Calculated properties

## Li2Mn(SO4)2 [P21/c]
r2SCAN+U results
electron density of states mass: 1.0 m_e
effective density of conduction states at 300 K: 2.7e+19 per cm³
distance to the next conduction band of its spin: 0.16 eV
hole mass: 33 m_e
hole density of states mass: 18 m_e
effective density of valence states at 300 K: 1.9e+21 per cm³